Simulation summary

Fr2NbOF5 (I4mm), -3% uniaxial strain along [100]
functional: PBEsol
low-frequency dielectric constant: 7.5

ilmenite-type MnNiO3, -1% biaxial strain in the (0001) plane
functional: r2SCAN+rVV10
largest on-site spin moment: 2.526 μB
experiment: unstrained MnNiO3 (R-3): ordered moment = 2.2 μB (for Mn, neutron diffraction)

Al3 Pd1 Zr2 (R-3m)
functional: GAM
density of states within about 0.2 eV of the Fermi energy: 1.022 states/eV per atom

CaMgSeS (Amm2), -3.6% uniaxial strain along [010]
functional: HSE06
calculated band gap Eg: 3.55 eV